Calculated properties

Calculations on a (110)-oriented surface of strontium pyrotantalate (Sr2Ta2O7) in #12 (16.7 Å film) with HSE12s+SOC yield a calculated energy gap of 5.7 eV. Measurements on bulk Sr2Ta2O7 (Cmcm) find a band gap of 4.5 eV. Calculations on Mg4CdHgSe6 in #1 with HSE06 hybrid DFT yield a calculated energy gap of 2.5 eV. Calculations on a neutral lithium interstitial defect (Li_i) in sodium lanthanum titanate (NaLaTi2O6) in #31 (40-atom cell) with r2SCAN+D3(BJ)-ATM (remark: doubtful) yield a total spin moment m_s of the cell of 0.407 μ_B and a maximum spin magnetic moment on a single atom of 0.054 μ_B. With DFT-LDA, we obtain for a (100)-oriented surface of RbBaBr3 in #59 (9.8 Å film) an E_vac − E_CBM of 2.6 eV.